[r2SCAN on HSE06 geometries] diamond (carbon), complex formed by beryllium at a substitutional site and arsenic at a substitutional site (Be_{C}–As_{C}), charge 0, spin 1/2, about C3v symmetry, nucleus: C with 4 C at 1.53 to 1.54 Å, 6.2 Å from the atom with the most spin, mean of 3 alike (remark: in a test radical the isotropic part was over 25% off the all-electron value): isotropic ¹³C hyperfine coupling a = 5.61 MHz, axial ¹³C hyperfine coupling b (A∥ = a + 2b) = 1.04 MHz
[r2SCAN on HSE06 geometries] β-silicon carbide, complex formed by a vacancy on the silicon sublattice and antisite carbon on the silicon sublattice (V_{Si}–C_{Si}), 3C polytype, charge -1, spin 3/2, about Cs symmetry, nucleus: C with 1 C at 1.57 Å and 2 Si at 1.89 Å, with the most spin (remark: in a test radical the isotropic part was over 25% off the all-electron value): isotropic ¹³C hyperfine coupling a = 61.7 MHz, axial ¹³C hyperfine coupling b (A∥ = a + 2b) = 22.3 MHz